When the neutral Ge(Sn) defect (next to 2 Ge and 2 Si) in orthorhombic Si5Ge3Sn2 (No. 44) (30-atom cell) is calculated with HSE06 hybrid DFT, the theoretical largest eigenvalue gap in the neighborhood of the Fermi level is 0.695 eV and the theoretical E_gap (HOMO-LUMO) is 0.695 eV.
We ran GGA-PBEsol on a tetragonal CaMg4La5(110) slab (No. 123) (11.1 Å film) and found that its specific surface energy is 0.84 J m-2.
When tetragonal Sc4Ru3Co (No. 139) is calculated with r2SCAN meta-GGA, the N(E) within ~0.4 eV of EF is 0.751 states/eV per atom.
When a (110)-oriented film of Y5PdTe4 (about 13 Å thick (on the ordered crystal's own axes), with Se for the outermost Te) is calculated with r2SCAN meta-GGA, the work function Φ is 3.05 eV.
When the Mg(Ga) defect in tetragonal InGa2As2Sb (No. 119) (1 in 10) is calculated with TM (remark: doubtful: it includes the strain energy of another functional's geometry), the substitution energy is 0.08 eV.
When rhombohedral Cd3Zn2SSe4 (No. 160) is calculated with optPBE-vdW (remark: doubtful: it includes the strain energy of another functional's geometry), the heat of formation is -0.65 eV atom⁻¹.
When a trigonal AgMnSe2(11-20) slab (No. 164) (3.8 Å film) is calculated with GGA-PBEsol, the theoretical energy gap is 0.00 eV.
We ran HSE06 hybrid DFT on a (001)-oriented film of VSiO3 (about 10 Å thick (on the ordered crystal's own axes), with S for the outermost O) and found that its electron affinity χ is 3.08 eV.